DFT results

At the r2SCAN level, Li2PdRhF8 [Cmmm, #65] shows a mh* along a of 6.6 m_e and a mh* along c of 43 m_e.
At the r2SCAN level, K4ScPu3O8 [R-3m, #166] shows a basal-plane hole effective mass of 20 m_e and a mh* along c of 18 m_e.
At the r2SCAN level, Ac2HgO4 [C2/m] shows a hole mass along the b-axis of 5.2 m_e, a m* of holes at 3° from the a-axis of 5.7 m_e and a valence-band hole effective mass at an angle of 3° to the reciprocal axis c* of 46 m_e.
According to r2SCAN, Ag2HfS3 [Cmce, #64] has a mh* along c of 0.40 m_e, a hole mass along the b-axis of 0.45 m_e and a mh* along a of 3.3 m_e.
According to r2SCAN+rVV10, NaZnScCl6 [P-31c, #163] has a basal-plane hole effective mass of 5.5 m_e and a mh* along c of 7.1 m_e.
According to r2SCAN+rVV10, KNpH2Br8 [P-1, #2] has an effective mass of holes at an angle of 2° to [111] of 23 m_e.
According to r2SCAN, YWN3 [C2/c, #15] has a hole band mass in a direction inclined at 3° to [001] of 0.57 m_e, a hole eff. mass (3° from bc-plane normal) of 1.9 m_e and a hole mass along the b-axis of 2.8 m_e.
According to r2SCAN, Ce(TeO3)2 [P21/c, #14] has a hole mass along the b-axis of 4.3 m_e, a hole eff. mass (13° from bc-plane normal) of 5.3 m_e and a hole band mass in a direction inclined at 13° to [001] of 7.0 m_e.